Cd4SnS5 in I4/mmm, at a pressure of 0.5 GPa by PBEsol → density of states within about 0.2 eV of the Fermi energy 0.129 states/eV per atom
Nb2Co in I4/mcm, (110) in-plane biaxial strain of -1.5% by PBEsol → density of states within about 0.2 eV of the Fermi energy 0.896 states/eV per atom, strain energy 5.666 meV per atom, average in-plane normal stress (+ tensile, − compressive) -4.190 GPa
Mg2Ni4AsP3 in Amm2, under +1.8% shear between [100] and [001] by HSE06 → density of states within about 0.2 eV of the Fermi energy 0.294 states/eV per atom, strain energy 0.323 meV per atom, σ_shear 0.441 GPa
trigonal BaSi2 in P-3m1 by r2SCAN → density of states within about 0.2 eV of the Fermi energy 0.285 states/eV per atom, average band velocity magnitude at EF 5.728 10⁵ m/s
PdAgO2 in Pmmm, (001) in-plane biaxial strain of -1% by LDA → density of states within about 0.2 eV of the Fermi energy 0.462 states/eV per atom, average band velocity magnitude at EF 3.169 10⁵ m/s
VS in P-6m2 by TPSS → density of states within about 0.2 eV of the Fermi energy 0.773 states/eV per atom, average band velocity magnitude at EF 3.438 10⁵ m/s
BaSrNb2O6 in Fm-3m, at a pressure of 7.5 GPa by r2SCAN+rVV10 → density of states within about 0.2 eV of the Fermi energy 0.228 states/eV per atom
Ti4GaPb in P-6m2 by HLE17 → density of states within about 0.2 eV of the Fermi energy 1.058 states/eV per atom
ScTiRuFe in F-43m by PBEsol → density of states within about 0.2 eV of the Fermi energy 0.869 states/eV per atom, average band velocity magnitude at EF 3.706 10⁵ m/s, degree of spin polarisation around EF -18.55 %, Voigt–Reuss–Hill shear modulus 74.56 GPa, Young's modulus (Voigt–Reuss–Hill average) 196.0 GPa, elastic stiffness c11 318.0 GPa
AuPt3 in Pmmm, in the RhPt3 lattice by r2SCAN → density of states within about 0.2 eV of the Fermi energy 1.209 states/eV per atom, average band velocity magnitude at EF 3.602 10⁵ m/s, directionally averaged bare plasma frequency 6.734 eV, ⟨ρλ⟩ (orientational average) 5.861 10⁻¹⁶ Ω m²
W3Fe5 in P4/mmm by PBEsol+SOC → density of states within about 0.2 eV of the Fermi energy 0.793 states/eV per atom, maximum local spin moment 2.075 μB, largest absolute orbital contribution to an atom's magnetic moment 0.103 μB
SnSTe in C2/m, +0.8% biaxial strain in the (100) plane by HSE06 → density of states within about 0.2 eV of the Fermi energy 0.109 states/eV per atom
Nb2Ta4Mo3 in P-3m1 by LDA → density of states within about 0.2 eV of the Fermi energy 0.886 states/eV per atom
ScSi in Pnma, in the TiSi lattice by PBEsol → density of states within about 0.2 eV of the Fermi energy 0.542 states/eV per atom
Ti4AuAsC2 in P-6m2 by PBEsol → density of states within about 0.2 eV of the Fermi energy 0.692 states/eV per atom, Voigt–Reuss–Hill shear modulus 48.48 GPa, Young's modulus (Voigt–Reuss–Hill average) 133.3 GPa, elastic stiffness c11 222.2 GPa, elastic stiffness c12 172.8 GPa, elastic stiffness c13 126.4 GPa
Au2Cu in P4/nmm by AM05 → density of states within about 0.2 eV of the Fermi energy 0.292 states/eV per atom